DFT results

Compound	Symmetry	Theory	Remark	Alloy formation enthalpy from the I222 parent compounds RbTlAu$_{2}$I$_{4}$ and RbTlCu$_{2}$I$_{4}$ [meV/atom]
RbTlCuAuI$_{4}$	C2	r2SCAN0	doubtful: the cell and its end members may not have kept one structure	-4.436